DFT results

With DFT-r2SCAN, we obtain for triclinic AlAg7F12 (space group P-1, no. 2) an effective mass of electrons at an angle of 2° to the crystallographic a axis of 1.7 m0 and an effective mass of electrons (6° from the normal to the a–c plane) of 5.8 m0.
Calculations on Na2YMoF8 (space group P2/m) with r²SCAN+U yield an electron effective mass along c of 5.2 m0 and an effective electron mass in the b direction of 18 m0.
With DFT-r2SCAN, we obtain for brannerite-type CuV2O6 (space group C2/m) an effective mass of electrons at an angle of 5° to the crystallographic a axis of 10 m0, an effective electron mass in the b direction of 23 m0 and an effective mass of electrons at an angle of 5° to the normal of the ab plane of 28 m0.
Calculations on orthorhombic Sn4OS3 (space group Pmn2_1, no. 31) with r²SCAN+rVV10 yield an effective electron mass in the b direction of 0.24 m0, an electron effective mass along the a axis of 1.1 m0 and an electron effective mass along c of 3.0 m0.